Computed values

formula & system & method & remark & result \\
\hline
gas-phase electron-impact dissociative ionization MgClBr + e⁻ → Br⁺ + MgCl + 2e⁻ & - & CCSD(T)//ωB97X-D3(BJ) & not checked against measurements & reaction threshold energy from thermochemistry at 0 K 15.79 eV \\
6.25 cat.% Ge-doped tetragonal Hf$_{0.5}$Zr$_{0.5}$O$_{2}$ (P42/nmc) with 3.12% uncompensated O vacancies per O site & stress-free, one quasi-random Hf15Zr15Ge2O62 cell & HSE06 on r2SCAN+rVV10 geometries & not checked against measurements & ΔE$_{HOMO}$ relative to the polar Pca2_1 phase, aligned at the anions 0.35 eV; E$_{CBM}$ − E$_{CBM}$(polar Pca21 phase), aligned at the anions 0.65 eV \\
gaseous [(ZnF2)2]⁺ & doublet, rearranged, cation of: zinc difluoride dimer & ωB97X-D3(BJ) & - & minimum Hirshfeld atomic charge q(Zn) 0.85 e; maximum Hirshfeld atomic charge q$_{max}$(Zn) 0.90 e; minimum Hirshfeld atomic charge q(F) -0.29 e; maximum Hirshfeld atomic charge q$_{max}$(F) -0.11 e; minimum Hirshfeld spin population on any Zn atom -0.01; highest Hirshfeld-partitioned spin population at a single Zn center 0.00 \\
surface reaction Rh(CH$_{2}$CHCH$_{2}$)(CO)$_{2}$(ads) + H(ads) → Rh(CO)$_{2}$(ads) + CH$_{3}$CHCH$_{2}$(ads) on Al/Rh-terminated RhAl(110) & - & optB88-vdW//rev-vdW-DF2 & the same calculation in rev-vdW-DF2 missed its lab check; the saddle is only one stage's, and another may be higher; DFT didn't follow the whole path & activation energy relative to the separately adsorbed reactants 0.78 eV \\
adsorbate-free Mo (110) facet & C atom (bonded to H and 2 O, and to Mo of the surface) of intact adsorbed HCOOH, coverage 0.89 per nm² & r2SCAN on r2SCAN+rVV10 geometries & - & ground-state partial charge on C from Bader analysis 0.66 e; C Bader charge (core-hole state, incl. hole charge) -0.13 e; adsorbate's uptake of Bader electrons in response to core ionisation (overstates the charge transfer) 0.68 \\
(Y, F) co-doped rutile TiO$_{2}$ with 1 Y replacing Ti and 1 F replacing O in 8 formula units & lowest arrangement found, stress-free, space group Cm, the ideal rutile cell's axes a ≤ b & DFT (PBEsol) & the same calculation in r2SCAN+rVV10 missed its lab check; undoped rutile TiO2 comes out much too soft & soft TO mode frequency for E ∥ a 176 1/cm; frequency of the soft mode polarized along b 176 1/cm; soft-mode frequency ω$_{s}$ in the c direction 117 1/cm; a-axis soft-mode contribution normalized to the a-axis ionic dielectric constant 0.63; fraction of the b-axis ionic permittivity due to the soft mode 0.63; fraction of the c-axis ionic permittivity due to the soft mode 0.29 \\
single Ru adatom on 2 ML pseudomorphic Pt/Ru(0001) & - & r2SCAN+rVV10 & not checked against measurements; the adatom is metastable, as it's lower once it enters or rearranges the surface; the added element's arrangement is assumed & E$_{d}$ (hopping, easiest direction) 0.172 eV \\
Pt(111) with 0.9 O/nm² on the terrace & etch step *Pt + *O → PtO(g) (the Pt is an adatom, and takes O from the terrace), 1.07 nm² cell & rev-vdW-DF2//r2SCAN+rVV10 & not checked against measurements; its electronic state is in doubt; the open-shell product is less sure; the product is barely a minimum & E$_{des}$ of the gaseous product 3.10 eV \\